Y2CuAu [Fm-3m]
functional: CHGNet 0.3.0 (machine-learned potential)
mean atomic volume: 22.4 Å3/atom

HfZr$_2$TiO$_8$ [I$\bar{4}$]
functional: MACE-MPA-0+D3(BJ) (machine-learned potential)
mean atomic volume: 11.2 Å3/atom

W$_2$Mo$_2$S$_7$Se [Pm]
functional: PBE+D3(BJ)
mean atomic volume: 17.6 Å3/atom

CuAu-type LiBi(110) surface, 11.8 Å film
functional: r2SCAN+D3(BJ)
work function Φ: 4.04 eV

Mo$_2$RuN$_3$ [Cc], neutral V$_\text{Mo}$ defect (site 2 of 2), 36-atom cell
functional: r²SCAN
average nearest-neighbor outward relaxation at the defect site: -0.009 Å
greatest distance moved by any host atom: 0.231 Å

NiCo$_2$S$_4$ [I4$_1$/amd], Pd$_\text{Co}$ defect, 1 in 8
functional: PET-OMat-S (machine-learned potential)
substitution energy: 0.59 eV

ordered Hf$_{0.5}$Zr$_{0.5}$O$_2$(010) surface [Pmmn], 5.4 Å film
functional: GGA-PBEsol
CBM depth below vacuum: 2.35 eV

TiCrB [P$\bar{6}$2m]
functional: GGA-PBE
near-Fermi-level density of states (DOS, window half-width ≈ 0.4 eV): 0.791 states/eV per atom
spin polarization ratio near the Fermi energy: 21.51 %
highest spin magnetic moment among all atomic sites: 0.856 Bohr magnetons

PtPdSi(100) surface [I$\bar{4}$m2], 4.0 Å film
functional: GGA-PBE
near-Fermi-level density of states (DOS, window half-width ≈ 0.2 eV): 0.444 states/eV per atom

Ga2AlPAs2 [I-4m2], (100) surface, 5.9 Å film
functional: GGA-PBE
remark: doubtful: it includes the strain energy of another functional's geometry
γ$_{surf}$: 0.70 J/m2

pyrolusite (MnO$_2$), neutral V$_\text{Mn}$ defect, 24-atom cell
functional: GGA-PBEsol
average nearest-neighbor outward relaxation at the defect site: 0.126 Å
greatest distance moved by any host atom: 0.178 Å

InGaAlAs$_3$ [P3m1]
functional: LDA
lattice constant a: 4.070 Å
lattice parameter c: 9.999 Å
crystal density: 5.050 g/cm³
mean nearest-neighbor separation: 2.462 Å
separation of the closest pair of atoms: 2.427 Å